Calculated properties

[G0W0 from r²SCAN (with r²SCAN's spin-orbit coupling added)] RbScO2 (space group R-3m, No. 166): calculated least direct gap by G0W0 with spin-orbit coupling = 6.19 eV, calculated excess of the least direct gap over the band gap by G0W0 with spin-orbit coupling = 0.42 eV
[G0W0 from r²SCAN (with r²SCAN's spin-orbit coupling added)] Ba4Nb2O9 (space group P63/m, No. 176): calculated least direct gap by G0W0 with spin-orbit coupling = 5.65 eV, calculated excess of the least direct gap over the band gap by G0W0 with spin-orbit coupling = 0.00 eV
[G0W0 from r²SCAN (with r²SCAN's spin-orbit coupling added)] elpasolite Rb2NaScF6: calculated least direct gap by G0W0 with spin-orbit coupling = 11.59 eV, calculated excess of the least direct gap over the band gap by G0W0 with spin-orbit coupling = 0.00 eV
[G0W0 from r²SCAN (with r²SCAN's spin-orbit coupling added)] Zn3SeS2 (space group Cc, No. 9): calculated least direct gap by G0W0 with spin-orbit coupling = 3.32 eV, calculated excess of the least direct gap over the band gap by G0W0 with spin-orbit coupling = 0.00 eV
[G0W0 from r²SCAN (with r²SCAN's spin-orbit coupling added)] Sr3Hf2O7 (space group Ccce, No. 68): calculated least direct gap by G0W0 with spin-orbit coupling = 6.20 eV, calculated excess of the least direct gap over the band gap by G0W0 with spin-orbit coupling = 0.01 eV
[G0W0 from r²SCAN (with r²SCAN's spin-orbit coupling added)] CaGa2GeN4 (space group I-42m, No. 121): calculated least direct gap by G0W0 with spin-orbit coupling = 3.10 eV, calculated excess of the least direct gap over the band gap by G0W0 with spin-orbit coupling = 0.10 eV
[G0W0 from r²SCAN (with r²SCAN's spin-orbit coupling added)] BaLaF5 (space group C2/c, No. 15): calculated least direct gap by G0W0 with spin-orbit coupling = 11.41 eV, calculated excess of the least direct gap over the band gap by G0W0 with spin-orbit coupling = 0.00 eV
[G0W0 from r²SCAN (with r²SCAN's spin-orbit coupling added)] Ag2HgSnSe2S2 (space group C2): calculated least direct gap by G0W0 with spin-orbit coupling = 0.65 eV, calculated excess of the least direct gap over the band gap by G0W0 with spin-orbit coupling = 0.00 eV
[G0W0 from r²SCAN (with r²SCAN's spin-orbit coupling added)] PdSeO3 (space group P21/m, No. 11): calculated least direct gap by G0W0 with spin-orbit coupling = 2.96 eV, calculated excess of the least direct gap over the band gap by G0W0 with spin-orbit coupling = 0.28 eV
[G0W0 from r²SCAN (with r²SCAN's spin-orbit coupling added)] zinc-blende GaN (space group F-43m): calculated least direct gap by G0W0 with spin-orbit coupling = 3.29 eV, calculated excess of the least direct gap over the band gap by G0W0 with spin-orbit coupling = 0.00 eV
[G0W0 from r²SCAN (with r²SCAN's spin-orbit coupling added)] chalcopyrite BeGeP2: calculated least direct gap by G0W0 with spin-orbit coupling = 2.08 eV, calculated excess of the least direct gap over the band gap by G0W0 with spin-orbit coupling = 0.29 eV